Hf3TaSe8 (P-3m1), neutral Ta interstitial, 36-atom cell, from the pure elements; rev-vdW-DF2 (remark: doubtful: it includes the strain energy of another functional's geometry); defect formation energy 1.16 eV
LaCuO₃ (R-3c), Pb-for-Cu substitution (Pb_Cu), 1/8 substitution; PBEsol+DMFT; largest lasting moment of a d shell in the paramagnet 0.339 μB; largest instantaneous moment of a d shell 0.967 μB
wurtzite SiC, Cu-for-Si substitution (Cu_Si), 1/36 substitution; r²SCAN+D3(BJ) (remark: doubtful); net spin moment of the cell 3 μB
AuSnAs (11-20) (P3m1), 5.9 Å thin film; DFT-HSE06 (remark: doubtful: it includes the strain energy of another functional's geometry); surface energy 0.47 J/m²
MgBe3Ge4P8 (C2); DFT-HSE06; energy of formation -0.31 eV per atom
L12 TiIr₃, As-for-Ir substitution (As_Ir), 1/24 substitution; DFT-PBEsol; density of states within about 0.4 eV of the Fermi level 0.611 states/eV per atom
Sc₂Ni₂Si (100) (Immm), 5.8 Å thin film; DFT-r2SCAN; density of states within about 0.2 eV of the Fermi level 0.747 states/eV per atom
CaSn₂Te₃ (10-10) (P-3m1), 11.6 Å thin film; DFT-HSE06; calculated smallest direct gap 1.010 eV
CaMgGa2 (P4/mmm); optPBE-vdW; density of states within about 0.4 eV of the Fermi level 0.341 states/eV per atom
Pt2ZnGa2 (P4/mbm); optPBE-vdW; density of states within about 0.2 eV of the Fermi level 0.196 states/eV per atom
beta-CuI (P-3m1), 2D sheet, 2L; SCAN; mean electron mass 0.29 electron masses
MgScGa (10-10) (P6₃/mmc), 4.1 Å thin film; DFT-HSE06; density of states within about 0.2 eV of the Fermi level 0.797 states/eV per atom
C14 Laves phase Na2Ba (P63/mmc), neutral Na vacancy (site 1 of 2), 36-atom cell, Ba-rich; DFT-r2SCAN; defect formation energy 0.61 eV
WNi₂, (110)-oriented film, film thickness ~11 Å, {111}-oriented with respect to the parent cubic axes, Co in place of the outermost Ni; DFT-r2SCAN; net moment 0.34 μB per atom
Ru₂Co₅, (0001)-oriented film, film thickness ~14 Å, {111}-oriented with respect to the parent cubic axes, Ir in place of the outermost Ru; DFT-PBEsol; work function 5.55 eV
ordered SnTe₀.₂₅S₁.₇₅ (P3m1), 2D sheet, thickness 1 layer; rVV10 (remark: doubtful); ionization potential 6.40 eV
Mg₂Y₃ (P4/mmm), neutral Y interstitial (Yᵢ), 40-atom supercell; DFT-PBEsol; density of states within about 0.4 eV of the Fermi level 1.154 states/eV per atom
Pd₂AuCu₂ (Cmcm); DFT-PBEsol; volume 13.8 Å³ per atom
Pd₃CuZn (Cmcm); DFT-r2SCAN; volume 13.8 Å³ per atom
CdSrCa₃O₅ (Cm); DFT-HSE06 (remark: doubtful: it includes the strain energy of another functional's geometry); energy of mixing from CdSr4O5 and CdCa4O5 in the C2/m structure 14.56 meV/atom
rhombohedral BaCeO₃ (11-20) (R-3c), 6.2 Å thin film; DFT-r2SCAN; calculated band gap 2.49 eV [experiment: bulk BaCeO3 (Pnma): optical gap 3.1 eV (powder, onset of absorption edge, air-annealed, optical transmission)]
YMn₂Ga₄ (101) (I4/mmm), 12.1 Å thin film; r²SCAN+rVV10; work function 4.62 eV
Mn₂SCl₂ (C2/m), neutral antisite Cl on the S sublattice (Cl_S), 30-atom supercell; rVV10 (remark: doubtful); net spin moment of the cell 0.000 μB; largest spin moment on one atom 4.279 μB
Ir₃RhAl₆ (P3m1), neutral Al vacancy (V_Al) (site 5 of 6), 30-atom supercell; OFR2; density of states within about 0.4 eV of the Fermi level 0.485 states/eV per atom
Ga₅Al₃Se₄S₄ (P3m1), Te-for-S substitution (Te_S) (site 1 of 4), 1/12 substitution; HSE06+D3(BJ) (remark: doubtful: it includes the strain energy of another functional's geometry); substitution energy 1.40 eV
V₂FePt₆ (10-10) (P-62m), 6.4 Å thin film; SevenNet-0 (machine-learned potential) (remark: not the ground state); surface energy 1.74 J/m²
ordered Ga₀.₈₇₅Al₀.₁₂₅Sb (Pmm2), neutral Ga vacancy (V_Ga) (site 3 of 5), relative to the pure elements, supercell of 32 atoms; SevenNet-l3i5 (machine-learned potential); defect formation energy 1.11 eV
MgZnHg₂STe₃ (Amm2); PBEsol+D3; energy of mixing from MgZn3STe3 and MgHg3STe3 in the Amm2 structure 13.04 meV/atom
ordered Hf₀.₅Ti₀.₅Pd₂ (Cmmm); DFT-HSE06; calculated band gap 0.00 eV
stannite Cu₂ZnSnS₄; HISS+SOC; calculated widest gap near the Fermi level 1.653 eV; calculated gap between filled and empty levels 1.653 eV
La₈GeSe₄S₃ (R-3m), neutral La vacancy (V_La) (next to 3 S and 3 Se), relative to the pure elements, supercell of 32 atoms; r²SCAN+D3(BJ); defect formation energy 2.58 eV
Ba3Au2In7 (C2/m), neutral Ba vacancy (20-fold site), 36-atom cell, from the pure elements; PET-MAD-S 1.6 (machine-learned potential); defect formation energy 3.42 eV